vdW-DF3-opt1 run on WBC [P2/m], 1/1 superlattice (remark: doubtful: it includes the strain energy of another functional's geometry) finished: formation energy per atom = 0.0 eV atom⁻¹
vdW-DF2 run on SnNiN2 [I-42d] (remark: doubtful: it includes the strain energy of another functional's geometry) finished: formation energy per atom = 0.4 eV atom⁻¹